Simulation summary

MS0 gives neutral antisite Mn on the Zr sublattice (13-fold site) in Zr3Mn2Au in P4/mmm, tetragonal (supercell size: 24 atoms, reference: pure elements) (remark: doubtful: it includes the strain energy of another functional's geometry) a defect formation energy of 3.55 eV.
HISS+SOC gives the (100) surface of KHBr2 in I4/mcm (3.6 Å film) a computed Eg^dir of 6.186 eV.
r²SCAN predicts that a neutral interstitial F atom in In5GaP3As3 in Cm, monoclinic (supercell size: 36 atoms, reference: pure elements) has a defect formation energy of -2.26 eV.
r²SCAN gives Cu substituting for Au in Ba2CaAu in P4/mmm, tetragonal (site fraction 1/8) a unit cell dimension a of 4.042 Å, a lattice parameter c of 10.42 Å, an average distance from the dopant site to its 8 nearest neighbors of 3.419 Å and a volumetric strain based on volume per atom of -0.324 %.